First-principles data

CaGeO3 perovskite (Pnma), neutral O vacancy | hybrid DFT (HSE06) | vacancy-induced Δμ_tot: 0.00 μB
In2Ti6N7 (P63/mmc), neutral In vacancy | DFT (r2SCAN) | vacancy-induced Δμ_tot: 0.00 μB
TaSbO5 (Cc, No. 9), V_{O}^{0} defect | DFT (r2SCAN) | vacancy-induced Δμ_tot: 0.00 μB
ordered Cd0.25Zn0.75Te (I-42m, No. 121), V_{Te}^{0} defect | r2SCAN+rVV10 | vacancy-induced Δμ_tot: 0.00 μB
PdOsEr2 (Fm-3m, No. 225), V_{Os}^{0} defect | DFT (r2SCAN) (remark: 4f moments left out) | vacancy-induced Δμ_tot: 0.00 μB
Ti4CuAu3 (Pmm2), neutral Cu vacancy | DFT (r2SCAN) | vacancy-induced Δμ_tot: 1.5 μB
AlMn3N (Pm-3m, No. 221), V_{N}^{0} defect | r2SCAN+rVV10 | vacancy-induced Δμ_tot: 0.35 μB
Pd3Ni3Mo2W (Ama2, No. 40), V_{Ni}^{0} defect | DFT (r2SCAN) | vacancy-induced Δμ_tot: 0.00 μB